{"compound": "MnTiF6", "space_group": "Fm-3m", "method": "r2SCAN", "volume [Å^3/atom]": 15.5}
{"compound": "zirconium disulphide", "system": "two-dimensional structure", "method": "GAM", "computed width of the largest electronic gap close to E_F [eV]": 1.429, "computed HOMO-LUMO energy gap ΔE_HL [eV]": 1.429}
{"compound": "NbV2C(010) surface", "space_group": "Cmcm", "system": "4.4 Å film", "method": "r2SCAN+D3(BJ)-ATM", "density of electronic states g(E) within roughly 0.2 eV on either side of the Fermi level [states/eV per atom]": 1.201}
{"compound": "Pd3S8", "space_group": "R-3", "system": "Se substituting for S (4-fold site), 1 in 24", "method": "LDA", "density of electronic states g(E) within roughly 0.4 eV on either side of the Fermi level [states/eV per atom]": 0.493}
{"compound": "Rh2Ga2Ge", "space_group": "P-3m1", "system": "neutral vacant Ge site (Va_Ge), 30-atom cell, from the pure elements", "method": "HSE06", "remark": "doubtful: it includes the strain energy of another functional's geometry", "formation energy [eV]": 2.21}
{"compound": "Sn4C2PSe", "space_group": "Amm2", "method": "PBEsol", "density of electronic states g(E) within roughly 0.4 eV on either side of the Fermi level [states/eV per atom]": 0.220}
{"compound": "MgNbCo2", "space_group": "P4/mmm", "method": "LDA", "density of electronic states g(E) within roughly 0.2 eV on either side of the Fermi level [states/eV per atom]": 1.026, "mean Fermi velocity ⟨v_F⟩ [10⁵ m/s]": 2.212, "largest single-site spin moment (m_max) [μB]": 0.019}
{"compound": "Cs3RbGd4Se8", "space_group": "R-3m", "method": "PBEsol", "longitudinal wave speed c_L in a polycrystal [km s⁻¹]": 3.402, "transverse sound velocity v_t of the polycrystalline aggregate [km s⁻¹]": 1.952, "Debye temperature Θ_D from the average sound velocity [K]": 204.3}